DFT results

Compound	Space group	Case	Functional	Result
Cd4ZnSe5	I-4m2	+0.8% uniaxial strain along [001]	PET-OMat-S (machine-learned potential)	volume 28.6 Å³ per atom
Ga2NP	P3m1	(0001)-plane biaxial strain: -1%	DFT (PBE)	lattice constant a 3.518 Å; lattice constant c 5.931 Å; density 4.817 g/cm³; mean distance to the nearest neighbour 2.083 Å; shortest distance from Ga to its first shell of neighbours 1.978 Å; longest distance from Ga to its first shell of neighbours 2.382 Å